Computed values

With r2SCAN+rVV10, we obtain for In1 Sc2 Se1 (P6$_{3}$/mmc) (face: (1 0 5)) a Wulff-averaged surface energy of 1.02 J/m², a Wulff area fraction of the main facet family of 50 %, an equilibrium crystal shape (ECS) flatness of 1, an elongation of the Wulff shape of 1.6, an equilibrium morphology sphericity of 0.92 and a 5 nm particle formation energy of -0.965 eV atom⁻¹.

With r2SCAN+rVV10, we obtain for Be2 Se1 Te1 (P$\bar{4}$m2) a Wulff-averaged surface energy of 0.59 J/m², a Wulff area fraction of the main facet family of 69 %, an equilibrium crystal shape (ECS) flatness of 1.02, an elongation of the Wulff shape of 1, an equilibrium morphology sphericity of 0.904 and a 5 nm particle formation energy of -0.565 eV atom⁻¹.

With r2SCAN+rVV10, we obtain for Cu6 Ge1 Zn1 (P4/mmm) a Wulff-averaged surface energy of 1.608 J/m², an equilibrium crystal shape (ECS) flatness of 1, an elongation of the Wulff shape of 1, an equilibrium morphology sphericity of 0.94 and a 5 nm particle formation energy of 0.122 eV atom⁻¹.

With r2SCAN, we obtain for N1 Ta2 (P$\bar{3}$m1) a Wulff-averaged surface energy of 2.09 J/m², a Wulff area fraction of the main facet family of 76.2 %, an equilibrium crystal shape (ECS) flatness of 1, an elongation of the Wulff shape of 1.06, an equilibrium morphology sphericity of 0.87 and a 5 nm particle formation energy of -0.674 eV atom⁻¹.

With r2SCAN, we obtain for B1 Hf4 N3 (R$\bar{3}$m) a Wulff-averaged surface energy of 1.63 J/m², a Wulff area fraction of the main facet family of 93 %, an equilibrium crystal shape (ECS) flatness of 1.02, an elongation of the Wulff shape of 1, an equilibrium morphology sphericity of 0.82 and a 5 nm particle formation energy of -1.410 eV atom⁻¹.

Calculations on orthorhombic SrZrO$_{3}$ (Pnma) with r2SCAN yield a Wulff-averaged surface energy of 1.30 J/m², a Wulff area fraction of the main facet family of 40 %, an equilibrium crystal shape (ECS) flatness of 1, an elongation of the Wulff shape of 1.02, an equilibrium morphology sphericity of 0.94 and a 5 nm particle formation energy of -3.448 eV atom⁻¹.

Calculations on Ru1 Ta2 V3 (P$\bar{3}$m1) with r2SCAN+rVV10 yield a Wulff-averaged surface energy of 3.14 J/m², an equilibrium crystal shape (ECS) flatness of 1, an elongation of the Wulff shape of 1, an equilibrium morphology sphericity of 0.97 and a 5 nm particle formation energy of 0.202 eV atom⁻¹.

With r2SCAN+U, we obtain for Sr4Cu2O7 (C2/m) a Wulff-averaged surface energy of 0.74 J/m², a Wulff area fraction of the main facet family of 47 %, an equilibrium crystal shape (ECS) flatness of 1.148, an elongation of the Wulff shape of 1.06 and a 5 nm particle formation energy of -2.082 eV atom⁻¹.

With r2SCAN+rVV10, we obtain for Sn2 Y1 Zn1 (P4/nmm) (face: (0 0 1)) a Wulff-averaged surface energy of 1.01 J/m², a Wulff area fraction of the main facet family of 35 %, an equilibrium crystal shape (ECS) flatness of 1, an elongation of the Wulff shape of 1.05, an equilibrium morphology sphericity of 0.95 and a 5 nm particle formation energy of -0.337 eV atom⁻¹.

Calculations on In3 Mg6 Pd1 (P4/mmm) (face: (0 0 1)) with r2SCAN+rVV10 yield a Wulff-averaged surface energy of 0.79 J/m², an equilibrium crystal shape (ECS) flatness of 1.112, an elongation of the Wulff shape of 1, a 5 nm particle formation energy of -0.110 eV atom⁻¹ and a contribution of {001} to the surface area of the equilibrium crystal shape (ECS) of 9 %.

Calculations on Ni1 Ti3 Zn2 (P4/mmm) with r2SCAN yield a Wulff-averaged surface energy of 1.89 J/m², a Wulff area fraction of the main facet family of 39.9 %, an equilibrium crystal shape (ECS) flatness of 1.08, an elongation of the Wulff shape of 1, an equilibrium morphology sphericity of 0.96 and a 5 nm particle formation energy of -0.051 eV atom⁻¹.

With r2SCAN+rVV10, we obtain for Bi1 Dy1 Se3 (Pnma) a Wulff-averaged surface energy of 0.49 J/m², a Wulff area fraction of the main facet family of 37 %, an equilibrium crystal shape (ECS) flatness of 1.06, an elongation of the Wulff shape of 1.49, an equilibrium morphology sphericity of 0.88 and a 5 nm particle formation energy of -1.156 eV atom⁻¹.

Calculations on Hf1 Sb1 Sc1 (I4/mmm) with r2SCAN+rVV10 yield a Wulff-averaged surface energy of 1.39 J/m², a Wulff area fraction of the main facet family of 38 %, an equilibrium crystal shape (ECS) flatness of 1.34, an elongation of the Wulff shape of 1, an equilibrium morphology sphericity of 0.92 and a 5 nm particle formation energy of -0.504 eV atom⁻¹.

With r2SCAN, we obtain for Co2 Fe1 Lu2 (Immm) a Wulff-averaged surface energy of 1.64 J/m², a Wulff area fraction of the main facet family of 30 %, an equilibrium crystal shape (ECS) flatness of 1.13, an elongation of the Wulff shape of 1.05, an equilibrium morphology sphericity of 0.96 and a 5 nm particle formation energy of 0.056 eV atom⁻¹.

With r2SCAN+rVV10, we obtain for Cd1 Hg2 Mg1 Te4 (I$\bar{4}$) a Wulff-averaged surface energy of 0.34 J/m², a Wulff area fraction of the main facet family of 58 %, an equilibrium crystal shape (ECS) flatness of 1.077, an elongation of the Wulff shape of 1, an equilibrium morphology sphericity of 0.92 and a 5 nm particle formation energy of -0.361 eV atom⁻¹.

Calculations on HfNbC (P4/nmm) with r2SCAN yield a Wulff-averaged surface energy of 2.14 J/m², a Wulff area fraction of the main facet family of 37 %, an equilibrium crystal shape (ECS) flatness of 1, an elongation of the Wulff shape of 1.11, an equilibrium morphology sphericity of 0.91 and a 5 nm particle formation energy of -0.361 eV atom⁻¹.

Calculations on BeCdSn2As4 (I-4) with r2SCAN+rVV10 yield a Wulff-averaged surface energy of 0.81 J/m², a Wulff area fraction of the main facet family of 33 %, an equilibrium crystal shape (ECS) flatness of 1, an elongation of the Wulff shape of 1.08, an equilibrium morphology sphericity of 0.96 and a 5 nm particle formation energy of -0.038 eV atom⁻¹.

Calculations on Te3 Zr1 (P2$_{1}$/m) with optB88-vdW yield a Wulff-averaged surface energy of 0.35 J/m², a Wulff area fraction of the main facet family of 44 %, an equilibrium crystal shape (ECS) flatness of 1.7, an elongation of the Wulff shape of 1.91, an equilibrium morphology sphericity of 0.79 and a 5 nm particle formation energy of -0.619 eV atom⁻¹.

With PBEsol, we obtain for B1 Nb1 O4 (I4$_{1}$/amd) a Wulff-averaged surface energy of 0.98 J/m², an equilibrium crystal shape (ECS) flatness of 1.45, an elongation of the Wulff shape of 1, an equilibrium morphology sphericity of 0.89 and a 5 nm particle formation energy of -2.599 eV atom⁻¹.

With r2SCAN+U+rVV10, we obtain for Fe3 Ga1 Li4 O8 (P$\bar{4}$m2) a Wulff-averaged surface energy of 1.13 J/m², an equilibrium crystal shape (ECS) flatness of 1, an elongation of the Wulff shape of 1.06, an equilibrium morphology sphericity of 0.88 and a 5 nm particle formation energy of -1.938 eV atom⁻¹.

With PBEsol, we obtain for Ge1 O8 Ru3 (Immm) a Wulff-averaged surface energy of 1.38 J/m², a Wulff area fraction of the main facet family of 23 %, an equilibrium crystal shape (ECS) flatness of 1.408, an elongation of the Wulff shape of 1.04, an equilibrium morphology sphericity of 0.92 and a 5 nm particle formation energy of -1.110 eV atom⁻¹.

With r2SCAN+rVV10, we obtain for In2 Na3 Sb3 (Cmcm) a Wulff-averaged surface energy of 0.35 J/m², a Wulff area fraction of the main facet family of 31 %, an equilibrium crystal shape (ECS) flatness of 1.979, an elongation of the Wulff shape of 1.18, an equilibrium morphology sphericity of 0.85 and a 5 nm particle formation energy of -0.292 eV atom⁻¹.

Calculations on Ge1 Sc2 Te4 (C2/m) with PBEsol yield a Wulff-averaged surface energy of 0.28 J/m², a Wulff area fraction of the main facet family of 47 %, an equilibrium crystal shape (ECS) flatness of 1.925, an elongation of the Wulff shape of 1.31, an equilibrium morphology sphericity of 0.78 and a 5 nm particle formation energy of -0.793 eV atom⁻¹.

Calculations on Ti$_{2}$ZnN MAX phase with r2SCAN yield a Wulff-averaged surface energy of 1.944 J/m², a Wulff area fraction of the main facet family of 46 %, an equilibrium crystal shape (ECS) flatness of 1, an elongation of the Wulff shape of 1.15, an equilibrium morphology sphericity of 0.94 and a 5 nm particle formation energy of -0.937 eV atom⁻¹.

Calculations on Sb1 Sc3 Te2 (R$\bar{3}$m) with r2SCAN+rVV10 yield a Wulff-averaged surface energy of 0.879 J/m², a Wulff area fraction of the main facet family of 46 %, an equilibrium crystal shape (ECS) flatness of 1, an elongation of the Wulff shape of 1.13, an equilibrium morphology sphericity of 0.92 and a 5 nm particle formation energy of -1.131 eV atom⁻¹.

Calculations on Al1 O6 Sc3 (Ia$\bar{3}$) with r2SCAN+rVV10 yield a Wulff-averaged surface energy of 1.278 J/m², a Wulff area fraction of the main facet family of 100 %, an equilibrium crystal shape (ECS) flatness of 1, an elongation of the Wulff shape of 1, an equilibrium morphology sphericity of 0.85 and a 5 nm particle formation energy of -3.592 eV atom⁻¹.

With PBEsol, we obtain for Cd1 Cs3 Te3 (C2/m) a Wulff-averaged surface energy of 0.11 J/m², a Wulff area fraction of the main facet family of 49 %, an equilibrium crystal shape (ECS) flatness of 1.63, an elongation of the Wulff shape of 1.42, an equilibrium morphology sphericity of 0.80 and a 5 nm particle formation energy of -0.796 eV atom⁻¹.

With r2SCAN, we obtain for Hf3 In1 N1 (Pm$\bar{3}$m) a Wulff-averaged surface energy of 1.53 J/m², a Wulff area fraction of the main facet family of 49 %, an equilibrium crystal shape (ECS) flatness of 1, an elongation of the Wulff shape of 1, an equilibrium morphology sphericity of 0.94 and a 5 nm particle formation energy of -0.582 eV atom⁻¹.

With r2SCAN+rVV10, we obtain for Au1 Ge1 Te1 (Pca2$_{1}$) a Wulff-averaged surface energy of 0.49 J/m², a Wulff area fraction of the main facet family of 42 %, an equilibrium crystal shape (ECS) flatness of 1.394, an elongation of the Wulff shape of 1.05, an equilibrium morphology sphericity of 0.84 and a 5 nm particle formation energy of 0.072 eV atom⁻¹.

With r2SCAN, we obtain for Ti1 W3 (Fm$\bar{3}$m) a Wulff-averaged surface energy of 3.176 J/m², a Wulff area fraction of the main facet family of 58 %, an equilibrium crystal shape (ECS) flatness of 1, an elongation of the Wulff shape of 1, an equilibrium morphology sphericity of 0.96 and a 5 nm particle formation energy of 0.345 eV atom⁻¹.

With r2SCAN, we obtain for Sc2 Th1 (Cmcm) a Wulff-averaged surface energy of 1.23 J/m², an equilibrium crystal shape (ECS) flatness of 1.01, an elongation of the Wulff shape of 1.02, an equilibrium morphology sphericity of 0.96 and a 5 nm particle formation energy of 0.331 eV atom⁻¹.

With r2SCAN, we obtain for Fe3 Ga2 Mn3 (P$\bar{4}$m2) a Wulff-averaged surface energy of 1.735 J/m², an equilibrium crystal shape (ECS) flatness of 1.01, an elongation of the Wulff shape of 1, an equilibrium morphology sphericity of 0.94 and a 5 nm particle formation energy of 0.079 eV atom⁻¹.